{"formula": "N_O defect near the interface of SiO2 with the polar faces of GaN", "case": "N-face (000-1) GaN/a-SiO2 interface 2, site 1.2 Å into the SiO2, bonded to 2 Si", "xc": "HISS", "remark": "one site in one model; includes a wider rearrangement of the stack; not converged with the cell's size; the same calculation in HSE06 missed its lab check", "Et − Ev (+2/+1), GaN [eV]": 0.72, "Et − Ev (+1/-1), GaN [eV]": 2.50}